Calculated properties

Task: estimate the r2SCAN result for the N vacancy in TiN(001)/a-Al2O3/TiN(001) (site in the electrode's interface layer (interface 1), CN(Al) = 1, CN(Ti) = 5, 8.6×10¹³ cm⁻²) (remark: one site in one model).
Answer: distance between the closest Al and Ti atoms across the vacancy 2.94 Å